Q: What does r²SCAN give for rhombohedral Ag21Hg3Si7BO32 [R3] (remark: the magnetic order is undecided)?
A: The largest atomic magnetic moment is 0.19 μB, the saturation magnetisation μ_0M_s is 0.08 T, the Fermi-level spin polarization magnitude is 63 % and the E(lowest non-FM order) − E(FM) is 3.3 meV per magnetic atom.

Task: estimate the r²SCAN, against HSE06's band edges result for the Sb_Te defect in trigonal MgZn2Te2Se [P3m1].
Answer: acceptor level above the VBM 0.63 eV, depth of the deepest CTL from the closest band edge 0.63 eV, acceptor PL peak energy 1.41 eV and classical energy barrier to non-radiative capture at the defect 1.63 eV

Task: estimate the r²SCAN result for tetragonal titanium nickel aluminum germanide Ti2Ni4AlGe [P4/mmm].
Answer: bulk modulus B 185 GPa

Q: What does r²SCAN+rVV10 give for monoclinic InAsSe3 [P2_1/m]?
A: The barrier height for layer gliding is 1.92 meV/Å² and the sliding barrier ΔE_slide (larger value if there are two inequivalent gaps) is 1.92 meV/Å².

Q: What does HSE06 give for monoclinic lanthanum bismuth oxide LaBiO4 [P2/c]?
A: The calculated lowest direct bandgap is 2.36 eV and the calculated band gap including spin-orbit coupling is 2.37 eV.

Q: What does r²SCAN give for the (10-1) surface of ScRhZrRuTe2 [P21/m] (remark: on the Te side of (10−1), next to Rh and Sc)?
A: The r²SCAN co-adsorption energy of adjacent CH4 fragments is 0.13 eV.

Task: estimate the RPA on RPBE's orbitals, for r²SCAN+rVV10's lowest face result for LiGaSe2 [P-4m2].
Answer: surface formation energy calculated within the random-phase approximation (RPA) 0.53 J/m^2

Q: What does r²SCAN give for the (001) surface of monoclinic TmCrO4Cl [C2/m] (on: cation)?
A: The energy of adsorption of CO at a metal or metalloid ion site is -0.44 eV, the energy of adsorption of H2O at a metal or metalloid ion site is -1.00 eV and the adsorption energy difference (CO minus H2O) at a metal or metalloid cation site is 0.56 eV.